- hydroxylated anatase TiO2(001), with 4.7 terminal OH per nm², surface O atom (bonded to 2 Ti, and to Hf of the adsorbate; 1.4 Å below the adsorbate-free surface's top heavy atom) beside intact adsorbed Hf(OMe)4, coverage 0.78 per nm²: r2SCAN+rVV10 (remark: the real surface's full reconstruction is left out) distance from O to its nearest bonded Ti neighbour 1.83 Å, maximum O–Ti bond length 2.03 Å, surface–adsorbate O–Hf bond length 2.18 Å
- interstitial C near the interface of SiO2 on 4H-SiC(11-20), 4.6 Å into the amorphous SiO2 from interface 2, bonded to 1 O + 1 Si at charge +2, bonded to 1 O + 2 Si at charge -2: HISS (remark: one site in one model; shallow levels aren't counted; includes a wider rearrangement of the stack; its rebonding leaves an atom further out short of a bond) thermodynamically stable charge state with EF at the 4H-SiC valence band maximum 2 e, defect charge state with the Fermi level at the conduction band edge of 4H-SiC -1 e
- periclase (magnesium monoxide), Mn substituting for Mg, charge +1, spin 2, about D4h symmetry, nucleus: O with 5 Mg at 2.08 to 2.10 Å and 1 Mn at 2.16 Å, 2.16 Å from the atom with the most spin, mean of 2 alike: PBEsol on HSE06 geometries ¹⁷O isotropic hyperfine coupling constant -14.2 MHz, ¹⁷O dipolar hyperfine coupling T (A∥ = a_iso + 2T) -2.62 MHz, nuclear quadrupole coupling constant of ¹⁷O -0.66 MHz, site spin magnetisation (Voronoi-cell integration) 0.101 electrons
- carbon (Fd-3m, no. 227), C self-interstitial neighboring a substitutional B dopant, charge 0, spin 1/2, about Cs symmetry, nucleus: B with 5 C at 1.54 to 1.89 Å, part of the defect, 1.54 Å from the atom with the most spin: HSE06 (remark: in a test radical the isotropic part was over 25% off the all-electron value) boron-11 hyperfine tensor eigenvalue closest to zero -12.2 MHz, intermediate-magnitude principal value of A(¹¹B) -16.8 MHz, largest-magnitude principal value of A(¹¹B) -20.5 MHz, core contribution to A_iso(¹¹B) 0.36 MHz
- hexagonal lanthanum(III) oxide, Cr substituting for La, net spin 3 μB at charge 0 and 4 μB at charge -1: DD-r2SCAN + one-dimensional multiphonon theory with HSE06 coupling (remark: one vibration describes it poorly; from an extrapolated curve; depends on where the coupling is taken; such values missed their lab check badly, and real capture can be far faster) electron capture cross section by direct multiphonon emission at room temperature for the defect in charge state 0 6.2e-17 cm²
- inward hopping of P atoms at the TiSi(210) surface with Si/Ti termination, axes b < c < a, 1.0 P atoms/nm², from its most stable site up to 2.15 Å deep to that 2.15 to 4.3 Å deep: r2SCAN+rVV10 on rescaled rev-vdW-DF2 geometries (remark: not checked against measurements; metastable, as a structure with a displaced host atom lies over 1 eV lower; the saddle leads to a state with a displaced host atom; not the effective barrier, as the route passes a lower minimum that would trap the atom) transition-state energy relative to the initial state, excluding zero-point energy 1.33 eV
- α-aluminium oxide, Mn substituting for Al, net spin 3 μB at charge +1 and 4 μB at charge 0: DD-r2SCAN configuration coordinate displacement ΔQ for the +1/0 transition 1.44 amu^½ Å, largest atomic displacement between the +1 and 0 charge states 0.15 Å
- 3C-SiC (F-43m), interstitial C, 3C polytype, charge +2, D2d symmetry, local vibrational mode: the highest of 2, mainly a stretch of C-C: HSE06 at r2SCAN's lattice harmonic wavenumber ν̃ 1802 cm-1
- amorphous oxide with a metal composition of In:Ga:Zn = 1:1:2, O atom (bonded to 1 In and 2 Zn; 3.39 Å from the defect) at an O vacancy (charge 0; the missing O was bonded to 1 In and 2 Zn; nearest metals Zn at 1.6 Å, Zn at 1.6 Å, In at 2.1 Å, Zn at 2.8 Å and In at 3.0 Å): r2SCAN (remark: such values missed their lab check; a learned potential made the glass) ¹⁷O NMR quadrupolar coupling parameter C_Q 4.90 MHz, η (EFG) 0.46
- rhombohedral perovskite lanthanum aluminum oxide, vacancy on the O sublattice neighboring Mg substituting for Al, charge +1, atom: Al with 5 O at 1.77 to 1.87 Å, 2.1 Å from the defect: PBEsol ΔSCF on r2SCAN geometries (remark: such values missed their lab check, which had only other elements) Al 2p XPS chemical shift relative to the defect-free host 0.24 eV
- amorphous HfO2 with 6.7 OH per nm², Cl atom (bonded to Nb; Cl-Nb 2.32 Å; one of 3 alike) of intact adsorbed NbCl5, coverage 0.84 per nm²: HSE06 ΔSCF on r2SCAN+rVV10 geometries (remark: its lab check passed, but had no case like this; one small patch, and a learned potential made the glass; a bond of the surface opens) Cl 2p3/2 binding energy (referenced to the vacuum level of the adsorbate-free surface, calibrated to one measured line) 202.83 eV
- zinc-blende gallium monophosphide, Mg substituting for Ga neighboring Mg substituting for Ga, charge -1, spin 1/2, about C2v symmetry, nucleus: P with 3 Ga at 2.33 to 2.35 Å and 1 Mg at 2.48 Å, 3.89 Å from the atom with the most spin, mean of 2 alike: DD-PBE0 on HSE06 geometries (remark: probably depends on the cell's size; the isotropic part lacks core polarization) ³¹P isotropic hyperfine interaction a_iso 33.2 MHz, ³¹P anisotropic hyperfine coupling constant b (A∥ = a + 2b) 33.5 MHz